First-principles data

* hexagonal titanium niobium aluminum carbide (TiNbAlC) (space group P$\bar{6}$m2, No. 187): rSCAN near-Fermi-level density of states (DOS, window half-width ≈ 0.4 eV) 0.321 states/eV per atom
* bcc chromium metal: r2SCAN (remark: doubtful) near-Fermi-level density of states (DOS, window half-width ≈ 0.4 eV) 0.660 states/eV per atom, direction-averaged Drude plasma frequency 7.221 eV, product of resistivity and electron mean free path, averaged over directions 6.082 10⁻¹⁶ Ω m²
* trigonal Sn$_3$Si$_3$CGe$_5$ (space group P3m1, No. 156), P on the Ge site (P$_\text{Ge}$) (site 3 of 5), 1 in 15: PBE near-Fermi-level density of states (DOS, window half-width ≈ 0.4 eV) 0.183 states/eV per atom
* rhombohedral cobalt nickel silicide (CoNiSi$_4$) (space group R$\bar{3}$m, No. 166), neutral Ni vacancy (V$_\text{Ni}$), 24-atom cell: PBE near-Fermi-level density of states (DOS, window half-width ≈ 0.4 eV) 0.249 states/eV per atom
* fluorite-type platinum dialuminide (space group Fm$\bar{3}$m, No. 225), Sn on the Al site (Sn$_\text{Al}$), 1 in 16: LDA near-Fermi-level density of states (DOS, window half-width ≈ 0.4 eV) 0.382 states/eV per atom
* TaPt2S4Se2 (space group P-3m1): vdW-DF-C09 near-Fermi-level density of states (DOS, window half-width ≈ 0.4 eV) 0.291 states/eV per atom
* monoclinic ruthenium nickel silicide (RuNiSi) (space group Pm, No. 6), neutral Si vacancy (V$_\text{Si}$) (site 2 of 4), 24-atom cell: PBEsol near-Fermi-level density of states (DOS, window half-width ≈ 0.4 eV) 0.820 states/eV per atom
* orthorhombic yttrium dicarbide (space group Immm, No. 71), Hf on the Y site (Hf$_\text{Y}$), under +1% of biaxial strain in the (100) plane, 1 in 8: PBE near-Fermi-level density of states (DOS, window half-width ≈ 0.4 eV) 0.274 states/eV per atom
* monoclinic cobalt platinum nickel silicide (Co$_2$PtNi$_3$Si$_6$) (space group Pm, No. 6), neutral Co antisite on the Si site (Co$_\text{Si}$) (site 2 of 6), 24-atom cell: PBE near-Fermi-level density of states (DOS, window half-width ≈ 0.4 eV) 0.521 states/eV per atom, spin polarisation of the electronic states near the Fermi level -2.26 %, total spin magnetic moment of the cell 0.567 μB, max. atomic spin moment m$_s$ 0.605 μB
* hexagonal tantalum molybdenum nitride (TaMoN$_2$) (space group P6$_3$/mmc, No. 194), O on the N site (O$_\text{N}$), 6.25% O: r2SCAN (remark: doubtful: the cells may differ in a second way, such as a distortion that only some of them made, so their differences needn't come from the stated change) near-Fermi-level density of states (DOS, window half-width ≈ 0.4 eV) 0.233 states/eV per atom
* Be4TiV (space group F-43m), Zr substituting for Ti, 12.5% Zr: PBEsol near-Fermi-level density of states (DOS, window half-width ≈ 0.4 eV) 0.637 states/eV per atom, spin polarisation of the electronic states near the Fermi level -33.39 %, total spin magnetic moment of the cell 17.82 μB, max. atomic spin moment m$_s$ 1.369 μB
* orthorhombic zirconium tantalum niobium nitride (ZrTa$_2$Nb$_3$N$_6$) (space group Amm2, No. 38), O on the N site (O$_\text{N}$) (next to 3 Nb, 2 Ta and 1 Zr), 16.7% O: PBEsol near-Fermi-level density of states (DOS, window half-width ≈ 0.4 eV) 0.229 states/eV per atom
* hexagonal tantalum tungsten sulfide (TaWS$_4$) (space group P$\bar{6}$m2, No. 187): rev-vdW-DF2 near-Fermi-level density of states (DOS, window half-width ≈ 0.4 eV) 0.335 states/eV per atom
* Zr$_2$CSn MAX phase: LAK near-Fermi-level density of states (DOS, window half-width ≈ 0.4 eV) 0.354 states/eV per atom
* tetragonal Ca-Cu-Al compound Ca$_2$CuAl$_7$ (space group P4mm, No. 99), neutral Ca vacancy (V$_\text{Ca}$) (next to 12 Al and 4 Cu), 40-atom cell: r2SCAN near-Fermi-level density of states (DOS, window half-width ≈ 0.4 eV) 0.276 states/eV per atom
* rhombohedral tantalum niobium carbide (Ta$_3$NbC$_3$) (space group R3m, No. 160), Sn on the Ta site (Sn$_\text{Ta}$) (site 1 of 3), 16.7% Sn: PBEsol (remark: doubtful: the average over energy may be far from the value at the Fermi level itself, and can even change the other way) near-Fermi-level density of states (DOS, window half-width ≈ 0.4 eV) 0.370 states/eV per atom
* Sc4Ir7Si6 (space group Im-3m), Al substituting for Si, 1 in 12: PBE near-Fermi-level density of states (DOS, window half-width ≈ 0.4 eV) 0.449 states/eV per atom
* monoclinic ZrTiGe$_2$Si$_2$ (space group P2, No. 3), Hf on the Ti site (Hf$_\text{Ti}$) (10-fold site), 16.7% Hf: PBEsol near-Fermi-level density of states (DOS, window half-width ≈ 0.4 eV) 0.367 states/eV per atom
* Mo4S3Te5 (space group Pm): PBE+D3(BJ) near-Fermi-level density of states (DOS, window half-width ≈ 0.4 eV) 0.376 states/eV per atom
* monoclinic zirconium titanium palladium silicide (Zr$_2$TiPdSi$_4$) (space group Pm, No. 6): r2SCAN near-Fermi-level density of states (DOS, window half-width ≈ 0.4 eV) 0.510 states/eV per atom
* rhombohedral Si$_2$CGe (space group R3m, No. 160), neutral interstitial O atom (O$_\text{i}$), 28-atom cell: PBEsol near-Fermi-level density of states (DOS, window half-width ≈ 0.4 eV) 0.147 states/eV per atom
* rhombohedral zirconium titanium carbide (ZrTiC$_2$) (space group R$\bar{3}$m, No. 166): LAK near-Fermi-level density of states (DOS, window half-width ≈ 0.4 eV) 0.134 states/eV per atom
* orthorhombic hafnium zirconium titanium nitride (HfZrTiN$_3$) (space group Imm2, No. 44), C on the N site (C$_\text{N}$) (site 1 of 3), 6.67% C: PBEsol near-Fermi-level density of states (DOS, window half-width ≈ 0.4 eV) 0.365 states/eV per atom
* NiCuSi (space group F-43m): vdW-DF near-Fermi-level density of states (DOS, window half-width ≈ 0.4 eV) 0.468 states/eV per atom